* amorphous SiO2 with 4.1 OH/nm², reaction [C2H3O2]* + HfCp(OMe)3 → OMe* + [C2H3O2]Hf(C5H5)(OMe)2 (HfCp(OMe)3 = (cyclopentadienyl)trimethoxohafnium) at a full inhibitor layer of acetic acid (bound by AcOH + OH* → C2H3O2* + H2O; 3.4 per nm²), 1.45 nm² surface unit cell, gas-phase pressure of 10 Pa: transition-state theory on HSE06-D3(BJ)//r²SCAN+rVV10 (remark: not checked against measurements; one patch of a glass that a learned potential made; the slab has a lower form; with estimated vibrations) decadic logarithm of the rate coefficient in s⁻¹ for reaction out of the adsorbed state at 250 °C 5.8